With DFT-r2SCAN, we obtain for Sr2CoMnSi2O10 (P21/c) a shear modulus of 65 GPa and a Young's modulus of 168 GPa.

With DFT-r2SCAN, we obtain for Ti<sub>4</sub>Au<sub>3</sub>N<sub>2</sub> (P6<sub>3</sub>/mmc) a shear modulus of 65 GPa and a Young's modulus of 174 GPa.

Calculations on Zr<sub>5</sub>CN<sub>4</sub> (R-3m) with DFT-PBEsol yield a shear modulus of 175 GPa and a Young's modulus of 429 GPa.

With DFT-r2SCAN, we obtain for CdZnBe<sub>2</sub>Te<sub>4</sub> (I-4) a shear modulus of 28 GPa and a Young's modulus of 71 GPa.

With DFT-r2SCAN, we obtain for CaHf<sub>2</sub>SiO<sub>7</sub> (Cmcm) a shear modulus of 132 GPa and a Young's modulus of 331 GPa.

With DFT-PBEsol, we obtain for Ba<sub>2</sub>Sc<sub>8</sub>ZrPd<sub>8</sub>Sb<sub>9</sub>S<sub>2</sub> (I-4m2) a shear modulus of 40 GPa and a Young's modulus of 104 GPa.

Calculations on MnFe<sub>4</sub>Si<sub>3</sub> (Im-3m) with DFT-r2SCAN yield a shear modulus of 176 GPa and a Young's modulus of 433 GPa.

Calculations on W<sub>7</sub>OsC<sub>8</sub> (P-6m2) with DFT-r2SCAN yield a shear modulus of 301 GPa and a Young's modulus of 725 GPa.

With DFT-r2SCAN, we obtain for Be<sub>4</sub>Zn<sub>2</sub>As<sub>2</sub>Te<sub>3</sub> (I-4m2) a shear modulus of 45 GPa and a Young's modulus of 109 GPa.

With DFT-r2SCAN, we obtain for ScBO (R-3m) a shear modulus of 72 GPa and a Young's modulus of 182 GPa.

With DFT-r2SCAN, we obtain for Zr12Ni13Si11 (Pm) a shear modulus of 96 GPa and a Young's modulus of 243 GPa.

With r2SCAN+rVV10, we obtain for Fr<sub>2</sub>HgO<sub>2</sub> (I4/mmm) a shear modulus of 9 GPa and a Young's modulus of 25 GPa.

With DFT-r2SCAN, we obtain for ZrMnSi (Pnma) a shear modulus of 99 GPa and a Young's modulus of 236 GPa.

Calculations on Li<sub>2</sub>Ag<sub>4</sub>Ca<sub>3</sub>Mg<sub>3</sub>F<sub>18</sub> (P4/mmm) with r2SCAN+rVV10 yield a shear modulus of 39 GPa and a Young's modulus of 101 GPa.

Calculations on SrLaCuSe3 (Pnma) with r2SCAN+rVV10 yield a shear modulus of 32 GPa and a Young's modulus of 81 GPa.

With DFT-PBEsol, we obtain for Sr2PbO4 (Pbam) a shear modulus of 48 GPa and a Young's modulus of 124 GPa.

With r2SCAN+U, we obtain for NaNi2Al2Ge2SbO12 (P-1) a shear modulus of 37 GPa and a Young's modulus of 95 GPa.

Calculations on Sc<sub>4</sub>Ti<sub>15</sub>WN<sub>20</sub> (P4/m) with DFT-r2SCAN yield a shear modulus of 188 GPa and a Young's modulus of 461 GPa.

Calculations on Sc<sub>9</sub>Al (P-6m2) with DFT-r2SCAN yield a shear modulus of 36 GPa and a Young's modulus of 90 GPa.

Calculations on TaW<sub>8</sub>Pt (P4/nmm) with DFT-r2SCAN yield a shear modulus of 139 GPa and a Young's modulus of 362 GPa.

Calculations on NbRh3Pd2 (P-3m1) with DFT-r2SCAN yield a shear modulus of 104 GPa and a Young's modulus of 273 GPa.

With r2SCAN+rVV10, we obtain for As3CsZn4 (No. 123) a shear modulus of 26 GPa and a Young's modulus of 64 GPa.

With DFT-r2SCAN, we obtain for NaHf<sub>7</sub>Si<sub>7</sub>Te<sub>7</sub> (C2/c) a shear modulus of 19 GPa and a Young's modulus of 49 GPa.

Calculations on Na<sub>3</sub>Ge<sub>3</sub>SbSi<sub>2</sub>O<sub>14</sub> (P321) with DFT-r2SCAN yield a shear modulus of 43 GPa and a Young's modulus of 109 GPa.

With DFT-r2SCAN, we obtain for MgIr<sub>3</sub>Ge<sub>2</sub> (Pnma) a shear modulus of 49 GPa and a Young's modulus of 133 GPa.

Calculations on K6Li16Au7 (Fm-3m) with DFT-r2SCAN yield a shear modulus of 10 GPa and a Young's modulus of 26 GPa.

With r2SCAN+rVV10, we obtain for ThMo<sub>6</sub>Se<sub>3</sub>S<sub>5</sub> (R3) a shear modulus of 52 GPa and a Young's modulus of 134 GPa.

With DFT-r2SCAN, we obtain for PbO<sub>2</sub> (lead(IV) oxide) (Pnma) a shear modulus of 31 GPa and a Young's modulus of 74 GPa.

Calculations on In<sub>2</sub>S (indium(I) sulfide) (R-3m) with r2SCAN+rVV10 yield a shear modulus of 15 GPa and a Young's modulus of 40 GPa.

Calculations on BiO(IO<sub>3</sub>) (bismuth oxide iodate) (Pca2<sub>1</sub>) with r2SCAN+D4 yield a shear modulus of 36 GPa and a Young's modulus of 91 GPa.

With DFT-r2SCAN, we obtain for Al<sub>5</sub>SnAs<sub>3</sub>Te (Cm) a shear modulus of 36 GPa and a Young's modulus of 89 GPa.

With DFT-r2SCAN, we obtain for NbO<sub>2</sub> (niobium dioxide) (Pna2<sub>1</sub>) a shear modulus of 93 GPa and a Young's modulus of 244 GPa. In experiments on NbO2 (tetragonal, I41/a), the shear modulus is 97.7 GPa (298 K, Hill average from single-crystal constants, ultrasonic pulse).